Simulation summary

Cu$_{3}$AgAl$_{4}$O$_{8}$ in R-3m, #166 by PBEsol+U (remark: doubtful: it includes the strain energy of another functional's geometry) → ΔE$_{mix}$ vs. R-3m CuAlO$_{2}$ and R-3m AgAlO$_{2}$ 12.38 meV per atom
CuAg$_{3}$Al$_{4}$O$_{8}$ in R-3m, #166 by DFT-LDA (remark: doubtful: it includes the strain energy of another functional's geometry) → ΔE$_{mix}$ vs. R-3m CuAlO$_{2}$ and R-3m AgAlO$_{2}$ 9.655 meV per atom